Calculated properties

r2SCAN gives an O atom (bonded to 2 In and 1 Zn; 2.99 Å from the defect) at an O vacancy with one H 2.7 Å away (charge -1; as H on metal; the missing O was bonded to 2 In and 2 Zn; the metals nearest to the vacant site are In at 1.7 Å, Zn at 1.9 Å, In at 2.0 Å, Zn at 2.7 Å and Ga at 3.6 Å) in amorphous In-Ga-Zn oxide (In:Ga:Zn = 5:1:6) (remark: such values missed their lab check; a learned potential made the glass; it may ionize in a larger cell; metals trap two of the electrons, and in HSE06 such forms are almost never as stable as charge +1) a ¹⁷O quadrupolar coupling constant C_Q of 4.18 MHz and a quadrupolar asymmetry of 0.68. HSE06 on r2SCAN geometries gives an O atom (neighbours Ga at 1.85 Å (which has 4 O), Ga at 1.87 Å (4 O), Zn at 1.92 Å (3 O); 2.66 Å from the defect) at an O vacancy holding one H (charge +1; as H on metal; the missing O was bonded to 2 In, 1 Ga and 1 Zn; nearest metals Zn at 2.0 Å, In at 2.2 Å, In at 2.3 Å, Ga at 2.5 Å and In at 3.3 Å) in amorphous indium gallium zinc oxide with an atomic ratio of In:Ga:Zn = 1:2:1 (remark: such values missed their lab check; a learned potential made the glass) a ¹⁷O quadrupolar coupling constant C_Q of 4.73 MHz and a quadrupolar asymmetry of 0.77. LAK on r2SCAN geometries gives an O atom (bonded to 4 In; 3.27 Å from the defect) at interstitial H (charge -1; as a hydroxyl; nearest metals In at 2.6 Å, In at 2.7 Å, In at 2.7 Å, In at 2.8 Å and In at 2.9 Å) in In2O3 with an amorphous structure (remark: such values missed their lab check; a learned potential made the glass; it may ionize in a larger cell; metals trap two of the electrons, and in HSE06 such forms are almost never as stable as charge +1; includes a lasting rearrangement of the glass) a ¹⁷O quadrupolar coupling constant C_Q of -3.16 MHz. LAK on r2SCAN geometries gives an O atom (bonded to 1 In and 2 Ga at 1.84 to 2.36 Å) in In-Ga-O in the amorphous phase (In:Ga at. ratio 1:5) (defect-free, quenched sample 5) (remark: such values missed their lab check; a learned potential made the glass) a ¹⁷O quadrupolar coupling constant C_Q of 3.83 MHz. HSE06 on r2SCAN geometries gives an O atom (of a hydroxyl; neighbours Ga at 2.08 Å (which has 5 O), Ga at 2.12 Å (5 O), In at 2.28 Å (3 O); H at 0.974 Å; 0.97 Å from the defect) at interstitial H (charge -1; as a hydroxyl; nearest metals Ga at 2.4 Å, Ga at 2.5 Å, In at 2.5 Å, Ga at 3.3 Å and Ga at 3.5 Å) in amorphous indium gallium zinc oxide with an atomic ratio of In:Ga:Zn = 1:4:1 (remark: such values missed their lab check; a learned potential made the glass; the structure isn't a minimum in HSE06; metals trap two of the electrons, and in HSE06 such forms are almost never as stable as charge +1; includes a lasting rearrangement of the glass) a ¹⁷O quadrupolar coupling constant C_Q of -6.46 MHz and a quadrupolar asymmetry of 0.15. LAK on r2SCAN geometries gives an O atom (bonded to 1 In, 1 Ga and 1 Zn; 2.63 Å from the defect) at an O vacancy with one H 4.1 Å away (charge -1; as H on metal; the missing O was bonded to 2 Ga and 1 Zn; the metals nearest to the vacant site are In at 2.0 Å, In at 2.1 Å, In at 2.4 Å, Ga at 2.8 Å and Ga at 3.5 Å) in InGaZnO4 with an amorphous structure (remark: such values missed their lab check; a learned potential made the glass; it may ionize in a larger cell; metals trap two of the electrons, and in HSE06 such forms are almost never as stable as charge +1) a ¹⁷O quadrupolar coupling constant C_Q of 5.27 MHz. r2SCAN predicts that an O atom (bonded to 2 In and 2 Zn; to 3 In and 1 Zn without the defect; 1.80 Å from the defect) at an O vacancy (charge 0; the missing O was bonded to 1 In and 3 Zn; nearest metals Zn at 1.9 Å, In at 2.2 Å, Zn at 2.3 Å, Zn at 2.3 Å and In at 3.3 Å) in In-Zn-O in the amorphous phase (In:Zn at. ratio 2:1) (remark: such values missed their lab check; a learned potential made the glass; includes a lasting rearrangement of the glass) has a ¹⁷O quadrupolar coupling constant C_Q of -1.68 MHz and a quadrupolar asymmetry of 0.82. LAK on r2SCAN geometries predicts that an O atom (bonded to 3 Ga; 3.53 Å from the defect) at interstitial H (charge +1; as a hydroxyl; nearest metals Ga at 2.4 Å, Ga at 2.7 Å, Ga at 3.1 Å, Ga at 3.3 Å and Ga at 3.3 Å) in Ga2O3 with an amorphous structure (remark: such values missed their lab check; a learned potential made the glass) has a ¹⁷O quadrupolar coupling constant C_Q of 6.11 MHz. LAK on r2SCAN geometries predicts that an O atom (bonded to 2 In and 1 Zn at 1.93 to 2.20 Å) in amorphous indium gallium zinc oxide with an atomic ratio of In:Ga:Zn = 2:1:2 (defect-free, quenched sample 6) (remark: such values missed their lab check; a learned potential made the glass) has a ¹⁷O quadrupolar coupling constant C_Q of 5.16 MHz. LAK on r2SCAN geometries predicts that an O atom (bonded to 1 In and 2 Ga; 3.69 Å from the defect) at interstitial H (charge -1; as a hydroxyl; nearest metals Ga at 2.1 Å, Ga at 2.3 Å, In at 2.4 Å, Zn at 2.7 Å and Zn at 3.2 Å) in amorphous indium gallium zinc oxide with an atomic ratio of In:Ga:Zn = 2:3:1 (remark: such values missed their lab check; a learned potential made the glass; the structure isn't a minimum in HSE06; metals trap two of the electrons, and in HSE06 such forms are almost never as stable as charge +1) has a ¹⁷O quadrupolar coupling constant C_Q of 5.04 MHz. HSE06 on r2SCAN geometries gives an O atom (bonded to 1 Ga and 3 Zn; 2.96 Å from the defect) at interstitial H (charge +1; as a hydroxyl; nearest metals Ga at 2.5 Å, Zn at 2.6 Å, In at 3.0 Å, Zn at 3.0 Å and Zn at 3.1 Å) in amorphous indium gallium zinc oxide with an atomic ratio of In:Ga:Zn = 1:3:6 (remark: such values missed their lab check; a learned potential made the glass) a ¹⁷O quadrupolar coupling constant C_Q of 1.30 MHz. HSE06 on r2SCAN geometries predicts that an O atom (bonded to 2 In and 1 Ga; 3.49 Å from the defect) at an O vacancy holding two H (charge 0; as two H on metals; the missing O was bonded to 2 Ga; nearest metals Ga at 1.7 Å, Ga at 1.9 Å, Ga at 2.6 Å, In at 3.4 Å and In at 3.5 Å) in In-Ga-O in the amorphous phase (In:Ga at. ratio 1:2) (remark: such values missed their lab check; a learned potential made the glass; includes a lasting rearrangement of the glass) has a ¹⁷O quadrupolar coupling constant C_Q of 3.96 MHz. LAK on r2SCAN geometries gives an O atom (bonded to 3 In at 2.02 to 2.10 Å) in In-Ga-O in the amorphous phase (In:Ga at. ratio 3:1) (defect-free, quenched sample 6) (remark: such values missed their lab check; a learned potential made the glass) a ¹⁷O quadrupolar coupling constant C_Q of 6.24 MHz. HSE06 on r2SCAN geometries gives an O atom (bonded to 2 Ga; 3.47 Å from the defect) at an O vacancy (charge 0; the missing O was bonded to 2 Ga and 1 Zn; nearest metals Ga at 1.7 Å, Zn at 1.7 Å, Ga at 2.4 Å, Ga at 3.2 Å and Ga at 3.5 Å) in Ga-Zn-O in the amorphous phase (Ga:Zn at. ratio 2:1) (remark: such values missed their lab check; a learned potential made the glass) a ¹⁷O quadrupolar coupling constant C_Q of 4.70 MHz. r2SCAN predicts that an O atom (bonded to 1 Ga and 3 Zn; 2.80 Å from the defect) at an O vacancy holding one H (charge -1; as H on metal; the missing O was bonded to 2 Ga and 1 Zn; nearest metals Ga at 1.6 Å, Zn at 2.0 Å, Ga at 2.9 Å, Zn at 3.0 Å and Zn at 3.3 Å) in amorphous Ga-Zn oxide (Ga:Zn = 1:5) (remark: such values missed their lab check; a learned potential made the glass; metals trap two of the electrons, and in HSE06 such forms are almost never as stable as charge +1; the sign means little, as η is near 1) has a ¹⁷O quadrupolar coupling constant C_Q of -2.45 MHz and a quadrupolar asymmetry of 0.97. r2SCAN gives an O atom (bonded to 3 In and 1 Ga; 3.11 Å from the defect) at an O vacancy (charge +2; the missing O was bonded to 2 In and 1 Ga; nearest metals Ga at 2.0 Å, In at 2.3 Å, In at 2.6 Å, Ga at 2.9 Å and Ga at 3.7 Å) in In-Ga-O in the amorphous phase (In:Ga at. ratio 2:1) (remark: such values missed their lab check; a learned potential made the glass; the sign means little, as η is near 1) a ¹⁷O quadrupolar coupling constant C_Q of 3.21 MHz and a quadrupolar asymmetry of 0.97.